DFT results

compound, method, shortest bond from adsorbate Rh to surface Rh [Å], closest C(ads)–Rh(surf) contact [Å], closest O(ads)–Rh(surf) contact [Å], max. C-C bond length (adsorbate) [Å], max. Rh-C bond length (adsorbate) [Å], intramolecular Rh–O bond length of the adsorbed species [Å]
RhO(CH2CHCHCH2) adsorbed on the Rh(111) surface, rev-vdW-DF2, 2.58, 2.17, 2.00, 1.47, 2.14, 1.98